According to rev-vdW-DF2, Pb4SSeTe2 (Pmm2) (remark: doubtful: it includes the strain energy of another functional's geometry) has an E_f of -0.50 eV per atom.